| compound | system | method | remark | favoured charge state with the Fermi energy at the 4H-SiC VBM [e] | thermodynamically stable charge state with the Fermi level at the 4H-SiC CBM [e] |
|---|---|---|---|---|---|
| B_Si near the nitrided SiO<sub>2</sub>/4H-SiC(11-20) interface | interface 1, 1.9 Å inside the 4H-SiC | HISS | one site in one model; shallow levels aren't counted | 1 | -1 |